First-principles data

- dissociation of adsorbed SiFI2 into adsorbed SiFI and adsorbed I on the Si-terminated (021) surface of ZrSi2 (c < a < b setting): RPBE//rev-vdW-DF2 (remark: not checked against measurements) reaction energy for separately adsorbed reactants and products -1.02 eV
- surface reaction CHCHC(CC)CC_ads → CCHC(CC)CC_ads + H_ads on RuAl(110), Al/Ru termination: optB88-vdW//rev-vdW-DF2 (remark: not checked against measurements) reaction energy for separately adsorbed reactants and products -0.14 eV
- reaction Ni(tmeda)(CH3)Cl* → Ni(tmeda)Cl* + CH3* on Ni(111), tmeda: tetramethylethylenediamine: r2SCAN+rVV10//rev-vdW-DF2 (remark: this method puts whole depositions too far uphill) reaction energy for separately adsorbed reactants and products -0.97 eV
- CH3C(CH3)NCCH3* → CH3C(CH3)N* + CH3C* on Al-terminated Ni2Al3(10-11): optB88-vdW//rev-vdW-DF2 (remark: not checked against measurements) reaction energy for separately adsorbed reactants and products -1.50 eV
- elementary step AlHCl* → AlH* + Cl* on D0₂₃-type ZrAl3(110) with Al termination: rev-vdW-DF2 (remark: this method puts whole depositions too far uphill) reaction energy for separately adsorbed reactants and products -0.02 eV
- (110) surface of GaAs capped with one OH on each top-layer Ga and one H on each top-layer As, etch step *AsH + HCl(g) → Cl (on 1 Ga) + *AsH-H (HCl splitting its H-Cl bond), surface area of 1.35 nm² per cell: rev-vdW-DF2//r2SCAN+rVV10 (remark: not checked against measurements; the surface is metastable, as it has a lower form) product energy with respect to the separated reactants 0.00 eV
- elementary step CNH2* → NH2* + C* on Ti5Si3(0001) with mixed Si/Ti termination: r2SCAN+rVV10//rev-vdW-DF2 (remark: not checked against measurements; run without spin, with rev-vdW-DF2's change with spin added; the program warned about an electronic state; an adsorbed atom has sunk below the surface) reaction energy for separately adsorbed reactants and products -3.36 eV
- the reaction Al(CH3)2Cl* + CuCl* → Al(CH3)2Cl2* + Cu* on Al/Cu-terminated η2-CuAl(001) (axes b < c < a): optB88-vdW//rev-vdW-DF2 (remark: this method puts whole depositions too far uphill) reaction energy for separately adsorbed reactants and products 0.27 eV
- decomposition of adsorbed SiBr4 to adsorbed SiBr3 and adsorbed Br on silicon-terminated Mo3Si(110) with 11.8 preadsorbed silicon atoms per square nanometer, in-plane cell area 1.35 nm²: r2SCAN+rVV10//rev-vdW-DF2 (remark: not checked against measurements; the surface itself rearranges) reaction energy for separately adsorbed reactants and products -1.30 eV
- reaction WO(C2H5)F3* + H* → WOF3* + C2H6* on the W(110) surface: optB88-vdW//rev-vdW-DF2 (remark: this method puts whole depositions too far uphill) reaction energy for separately adsorbed reactants and products -0.31 eV
- Si0.5Ge0.5(100)-(2×1), with one F on each dimer atom, etch step (*Ge)(*GeF)(*Si)SiF + F(g) → (*Ge)(*GeF)SiF2 + *Si• (F• breaking the Si-Si back bond), 1.22 nm² cell, Si site starting with bonds of 1.59 Å to F, 2.36 Å to another Si, and 2.39 and 2.47 Å to Ge: RPBE//r2SCAN+rVV10 (remark: not checked against measurements; its electronic state is in doubt; one random arrangement of the alloy) ΔE_rxn (separated reactants → product, most favourable site found) -3.42 eV
- bare α-Al2O3(1-102), etch step PF3(g) → F (on 1 Al) + PF2 (on 2 Al and 1 O) (PF3 breaking its P-F bond), 1.22 nm² cell: RPBE//r2SCAN+rVV10 (remark: not checked against measurements) energy of reaction (infinitely separated reactants to product) -0.99 eV